Q: What does LAK on r2SCAN geometries give for a Ga atom (bonded to 4 O; 2.70 Å from the defect) at an O vacancy holding one H (charge -1; as H on metal; the missing O was bonded to 2 In and 1 Ga; nearest metals In at 1.6 Å, In at 2.0 Å, In at 2.9 Å, In at 3.5 Å and Ga at 3.5 Å) in a-InGaZnO4 at a low density of 5.24 g/cm³ (remark: such values missed their lab check; a learned potential made the glass; metals trap two of the electrons, and in HSE06 such forms are almost never as stable as charge +1)?
A: The C_Q(⁷¹Ga) is 8.9 MHz.